First-principles data

compound, space group, theory, result
Sc₃SnSe₂, "Immm, No. 71", r²SCAN, reflectance at 450 nm 39 %; reflectance at 550 nm 41 %; reflectance at 633 nm 42 %; reflectance at 650 nm 42 %
SrPd5Ge3, Cmcm, r²SCAN, DOS at EF 0.40 per eV per atom
AgTi4Se8, R-3m, r²SCAN, C11 109 GPa; C12 26.4 GPa; C13 17.8 GPa; C33 40.7 GPa; C44 4.2 GPa; C14 -1.7 GPa
CuInCr₄S₈, "R3m, No. 160", r²SCAN, ρ 4.12 g/cm3
ZnBe₃O₄, "I4̄2m, No. 121", r²SCAN, unsigned quadrupole coupling constant (QCC) of O 0.785 MHz; highest NQR transition frequency for O 0.217 MHz
FeNi₃As₂, "P1̄, No. 2", r²SCAN, per-atom electron population of the occupied As(4p) states 3.8; occupied As 4p band centre relative to EF -5.06 eV
full-Heusler Co₂MnSb, -, r²SCAN, net spin moment 1.50 μ_B/atom
RaAc₂PtO₅, "P4/mbm, No. 127", r²SCAN, ΔE_hull 0.0 meV/atom; E_coh per atom 5.98 eV/atom; ρ 10.25 g/cm3; formation enthalpy with spin-orbit coupling -2.816 eV/atom
Na₂AgUS₄, "P2/m, No. 10", r²SCAN, ΔHf -1.29 eV/atom
MnN2F4, C2/m, r²SCAN+U+rVV10, theoretical energy band gap 1.52 eV
LiCaPdF₆, "P4₂nm, No. 102", HSE, "theoretical smallest direct band-gap energy Eg,dir 2.63 eV"
Fe₆AlSi, "P4/mmm, No. 123", r²SCAN, dNN(Fe–Fe) 2.46 Å; first-neighbor distance r(Fe–Si) 2.46 Å; first-neighbor distance r(Fe–Al) 2.51 Å
ordered Ba₀.₅Sr₀.₅Pd₅, "Pmmm, No. 47", r²SCAN, Ba 5d projected DOS at the Fermi level (states/eV per Ba atom) 0.21; Sr 4d projected DOS at the Fermi level (states/eV per Sr atom) 0.20; Pd 4d projected DOS at the Fermi level (states/eV per Pd atom) 0.90
Mg₅PdAg₆, "Immm, No. 71", r²SCAN, unscreened intraband plasma energy 6.84 eV; minimum Drude plasma frequency over polarization directions 6.38 eV; lowest bulk plasmon energy 8.43 eV; plasmonic figure of merit −ε′/ε″ at 633 nm 1.9; fraction of incident sunlight absorbed by an opaque specimen 18 %; visible transmittance T_vis at a film thickness of 10 nm 37 %
Pd₅Sn, "C2/m, No. 12", r²SCAN, C46 -9.5 GPa
AgMnScBr₆, "P3̄1c, No. 163", r²SCAN+U+rVV10, Vzz(Sc) 0.04 ×10²¹ V/m²; EFG asymmetry parameter η at the Sc site 0.02; unsigned quadrupole coupling constant (QCC) of Sc 0.215 MHz; highest NQR transition frequency for Sc 0.046 MHz; Vzz(Br) -17.0 ×10²¹ V/m²; EFG asymmetry parameter η at the Br site 0.45
PuCoSb, "F4̄3m, No. 216", r²SCAN shifted to the HSE06 gap, absorption coefficient at 589 nm from direct transitions 56 per μm; maximum theoretical PV efficiency for a 0.5-micrometer-thick absorber (direct absorption only) 14.7 %
C₅H₅BF₄KNO, "Pbcm, No. 57", HSE, "theoretical smallest direct band-gap energy Eg,dir 5.01 eV; theoretical Eg^SOC 4.98 eV"
RbAs₄O₆I, "P6/mmm, No. 191", r²SCAN+rVV10, DOS effective mass md* of the conduction band 0.54 m_e; effective conduction band density of states (300 K) 9.9e+18 cm^-3; energy offset of the second conduction band from the first 0.04 eV; mh* 0.95 m_e; DOS effective mass m*_DOS (holes) 2.5 m_e; effective density of states at the valence band edge at 300 K 1e+20 cm^-3
La4Rh7P6, Im-3m, r²SCAN, per-atom electron population of the occupied La(5d) states 2.2; occupied La 5d band centre relative to EF -3.61 eV; per-atom electron population of the occupied La(4f) states 0.2; occupied La 4f band centre relative to EF -2.83 eV; per-atom electron population of the occupied Rh(4d) states 8.2; occupied Rh 4d band centre relative to EF -3.05 eV
La₅Sb₂AsN, "P4/mmm, No. 123", r²SCAN+rVV10, Bader volume averaged over La sites 24.6 Å³; Bader volume averaged over Sb sites 44.3 Å³; Bader volume averaged over As sites 42.5 Å³; Bader volume averaged over N sites 14.7 Å³
MnFe₁₄Ir, "Cmmm, No. 65", r²SCAN, atomic volume 12.2 Å^3/atom
Ti₂Nb₆Sn, "C2/m, No. 12", r²SCAN, Ti 3d projected DOS at the Fermi level (states/eV per Ti atom) 1.27; Nb 4d projected DOS at the Fermi level (states/eV per Nb atom) 0.91; Sn 5s projected DOS at the Fermi level (states/eV per Sn atom) 0.033; Sn 5p projected DOS at the Fermi level (states/eV per Sn atom) 0.27
BaAg2Ge2, I4/mmm, r²SCAN, Re(ε) at 633 nm 3.1; imaginary part of the dielectric function at 633 nm 11